Calculated properties

crystal, symmetry, method, result
PuRhCr2O8, "Cmmm, #65", hybrid DFT (HSE06), calculated band gap 0.9 eV
Sr2BaF, "Fd-3m, #227", r²SCAN+rVV10, atomic volume 46 A^3/atom
Ga3RbBr8, "C2/m, #12", r²SCAN+rVV10, effective mass of electrons 1.40 m_e
Sn2La2Ca, "P4/mbm, #127", DFT (r2SCAN), shear modulus μ 37.2 GPa; Young's modulus E 89.8 GPa; ν 0.21; volumetric mass density 5.63 g cm⁻³; bulk modulus 51.3 GPa; universal anisotropy index A^U 0.19
Co2Y2Si2C, "C2/m, #12", DFT (r2SCAN), Y 4d partial density of states at the Fermi level per eV per Y atom 0.58; Co 3d partial density of states at the Fermi level per eV per Co atom 0.72; Si 3p partial density of states at the Fermi level per eV per Si atom 0.24; C 2p partial density of states at the Fermi level per eV per C atom 0.24
C24H18Cl4Mn2N12, P-1, r²SCAN+SOC, magneto-crystalline anisotropy energy density K_MCA 0.034 MJ/m³; magnetic anisotropy energy (MAE) 0.072 meV per magnetic atom
Sc2Te3, "R-3, #148", r²SCAN+rVV10, mean Bader basin volume V_Bader of Sc 11.7 Å3; mean Bader basin volume V_Bader of Te 42.1 Å3
MgLa2SrN, "P4/mmm, #123", r²SCAN+rVV10, distance between the nearest lanthanum and nitrogen atoms 2.56 Å; distance between the nearest strontium and nitrogen atoms 2.71 Å; distance between the nearest strontium and magnesium atoms 3.62 Å
AgPd12Mg3, "P4/mmm, #123", DFT (r2SCAN), "abs. cross section per particle volume (small sphere in water, 400–700 nm) 18 μm²/μm³; abs. cross section per particle volume (small sphere in water, 700–1350 nm) 4.6 μm²/μm³"
Ba2Fe2P2N, C2/m, DFT (r2SCAN), electric field gradient V_zz at Ba -1.30 ×10²¹ V/m²; η_Q(Ba) 0.43; modulus of the barium nuclear quadrupole coupling e²Qq/h 7.40 MHz; highest Ba NQR frequency 3.82 MHz; electric field gradient V_zz at Fe 3.17 ×10²¹ V/m²; η_Q(Fe) 0.48
NpSe2I12, "R-3m, #166", r²SCAN+rVV10, opposite-spin valence band edge below the VBM 0.08 eV; spin splitting between the conduction band edges 0.28 eV
SnIrLa2, "P21/m, #11", DFT (r2SCAN), density of states at the Fermi energy 0.74 per eV per atom